* amorphous InGaZnO$_4$ cooled from the melt at 3 K/ps, O atom (bonded to 1 In, 1 Ga and 1 Zn; 3.85 Å from the defect) at interstitial H (charge -1; as a hydroxyl; nearest metals Zn at 2.5 Å, In at 2.5 Å, Zn at 2.5 Å, In at 2.6 Å and Zn at 2.6 Å): r²SCAN (remark: such values missed their lab check; a learned potential made the glass; it may ionize in a larger cell; metals trap two of the electrons, and in HSE06 such forms are almost never as stable as charge +1; includes a lasting rearrangement of the glass) electric quadrupole coupling constant C_Q of the O-17 nucleus 5.40 MHz, quadrupolar asymmetry 0.21
* amorphous indium gallium oxide with an atomic In:Ga ratio of 2:1, O atom (bonded to 3 In and 1 Ga; 2.47 Å from the defect) at an O vacancy holding one H (charge +1; as H on metal; the missing O was bonded to 2 In and 1 Ga; nearest metals Ga at 2.0 Å, In at 2.1 Å, In at 2.2 Å, In at 3.4 Å and In at 3.6 Å): LAK on r2SCAN geometries (remark: such values missed their lab check; a learned potential made the glass; includes a lasting rearrangement of the glass) electric quadrupole coupling constant C_Q of the O-17 nucleus -1.85 MHz
* amorphous In-Ga-Zn-O (In:Ga:Zn = 3:1:1), O atom (bonded to 1 In, 1 Ga and 1 Zn; 2.37 Å from the defect) at an O vacancy (charge 0; the missing O was bonded to 1 In and 2 Ga; nearest metals In at 1.4 Å, Ga at 1.8 Å, Ga at 2.3 Å, In at 3.5 Å and In at 3.5 Å): LAK on r2SCAN geometries (remark: such values missed their lab check; a learned potential made the glass; it may ionize in a larger cell; the sign means little, as η is near 1) electric quadrupole coupling constant C_Q of the O-17 nucleus -3.07 MHz
* amorphous indium zinc oxide with an atomic In:Zn ratio of 1:3, O atom (bonded to 1 In and 3 Zn; 3.39 Å from the defect) at an O vacancy with one H 3.7 Å away (charge -1; as H on metal; the missing O was bonded to 4 Zn; the metals nearest to the vacant site are Zn at 1.3 Å, Zn at 1.7 Å, Zn at 1.7 Å, Zn at 2.8 Å and In at 3.3 Å): LAK on r2SCAN geometries (remark: such values missed their lab check; a learned potential made the glass; it may ionize in a larger cell; metals trap two of the electrons, and in HSE06 such forms are almost never as stable as charge +1; includes a lasting rearrangement of the glass) electric quadrupole coupling constant C_Q of the O-17 nucleus 1.31 MHz
* amorphous In-Ga-Zn oxide (In:Ga:Zn = 10:1:1), O atom (bonded to 4 In; 3.85 Å from the defect) at interstitial H (charge +1; as a hydroxyl; nearest metals In at 2.6 Å, In at 2.6 Å, Zn at 2.7 Å, In at 2.8 Å and In at 3.3 Å): HSE06 on r2SCAN geometries (remark: such values missed their lab check; a learned potential made the glass) electric quadrupole coupling constant C_Q of the O-17 nucleus -2.56 MHz
* amorphous gallium zinc oxide with an atomic Ga:Zn ratio of 1:5, O atom (bonded to 4 Zn at 1.86 to 2.16 Å), non-defective cell, melt-quench realization 5: r²SCAN (remark: such values missed their lab check; a learned potential made the glass) electric quadrupole coupling constant C_Q of the O-17 nucleus 3.21 MHz, quadrupolar asymmetry 0.58
* amorphous In-Ga-Zn-O (In:Ga:Zn = 4:1:1), O atom (bonded to 2 In and 1 Ga at 1.84 to 2.09 Å), non-defective cell, melt-quench realization 7: r²SCAN (remark: such values missed their lab check; a learned potential made the glass) electric quadrupole coupling constant C_Q of the O-17 nucleus 5.60 MHz, quadrupolar asymmetry 0.12
* amorphous In-Ga-Zn-O (In:Ga:Zn = 2:1:3), O atom (bonded to 1 In, 2 Ga and 1 Zn; 3.32 Å from the defect) at two interstitial H from a split H2 (charge 0; as one H on metal and a hydroxyl; the metals nearest to either H are Zn at 1.7 Å, Zn at 1.8 Å, Zn at 2.2 Å, In at 2.6 Å and In at 2.8 Å): r²SCAN (remark: such values missed their lab check; a learned potential made the glass) electric quadrupole coupling constant C_Q of the O-17 nucleus 3.55 MHz, quadrupolar asymmetry 0.72
* amorphous In-Zn oxide (In:Zn = 5:1), O atom (bonded to 3 In; to 2 In and 1 Zn without the defect; 3.13 Å from the defect) at interstitial H (charge -1; as H on metal; nearest metals Zn at 1.7 Å, In at 2.2 Å, In at 2.4 Å, Zn at 3.1 Å and In at 3.1 Å): LAK on r2SCAN geometries (remark: such values missed their lab check; a learned potential made the glass; usually not the lowest form at this charge; includes a lasting rearrangement of the glass) electric quadrupole coupling constant C_Q of the O-17 nucleus 3.34 MHz
* amorphous gallium zinc oxide with an atomic Ga:Zn ratio of 1:1, O atom (bonded to 1 Ga and 3 Zn at 1.84 to 2.26 Å), non-defective cell, melt-quench realization 8: HSE06 on r2SCAN geometries (remark: such values missed their lab check; a learned potential made the glass) electric quadrupole coupling constant C_Q of the O-17 nucleus 3.28 MHz
* amorphous In-Ga oxide (In:Ga = 1:1), O atom (bonded to 1 In and 2 Ga; 3.46 Å from the defect) at an O vacancy (charge +2; the missing O was bonded to 1 In and 2 Ga; nearest metals Ga at 1.9 Å, Ga at 2.1 Å, In at 2.4 Å, In at 3.4 Å and In at 3.6 Å): HSE06 on r2SCAN geometries (remark: such values missed their lab check; a learned potential made the glass) electric quadrupole coupling constant C_Q of the O-17 nucleus 4.84 MHz
* amorphous indium gallium oxide with an atomic In:Ga ratio of 1:5, O atom (bonded to 3 Ga; 2.55 Å from the defect) at an O vacancy holding one H (charge -1; as H on metal; the missing O was bonded to 3 Ga; nearest metals Ga at 1.7 Å, Ga at 1.8 Å, Ga at 2.2 Å, In at 3.2 Å and Ga at 3.4 Å): r²SCAN (remark: such values missed their lab check; a learned potential made the glass; metals trap two of the electrons, and in HSE06 such forms are almost never as stable as charge +1) electric quadrupole coupling constant C_Q of the O-17 nucleus 6.68 MHz, quadrupolar asymmetry 0.19